First-principles data

Within rev-vdW-DF2, a substitutional Sb atom in the top layer of W(110) is found to have a height of Sb above the clean surface's top atoms of 0.59 Å, a displacement of Sb from the lattice site of 0.59 Å, a distance from Sb to the nearest W of 2.86 Å, a Bader charge of Sb of -0.30 e and a largest displacement of a host atom of 0.07 Å.
substitutional Sb on one Al site 5.8 Å below the Al-terminated RuAl(100) surface was studied in rev-vdW-DF2, where its height of Sb above the clean surface's top atoms equals -5.76 Å, its displacement of Sb from the lattice site equals 0.04 Å, its distance from Sb to the nearest Ru equals 2.62 Å, its distance from Sb to the nearest Al equals 3.02 Å, its Bader charge of Sb equals 0.49 e and its largest displacement of a host atom equals 0.10 Å.
Within rev-vdW-DF2, a single Sb-for-Si substitution in the terminating Si plane of TaSi2(10-12) is found to have a height of Sb above the clean surface's top atoms of 0.43 Å, a displacement of Sb from the lattice site of 0.44 Å, a distance from Sb to the nearest Si of 2.80 Å, a distance from Sb to the nearest Ta of 2.86 Å, a Bader charge of Sb of -0.31 e and a largest displacement of a host atom of 0.05 Å.